Computed values

Al3 Ga1 N2 P2 (Cm) was studied in DFT-HSE06, where its computed smallest direct gap equals 0.212 eV.
Within PBEsol+D3(BJ), the (11-20) surface of Li4CaSb2 (R-3m) (9.3 Å film) is found to have a computed smallest direct gap of 1.007 eV.
Within DFT-r2SCAN, At1 Tl1 (001) (Fm-3m) (10.5 Å film) is found to have a computed smallest direct gap of 2.291 eV.
Within HSE03, the (110) surface of ZrSnS4 (Imma) (10.3 Å film) is found to have a computed smallest direct gap of 1.766 eV.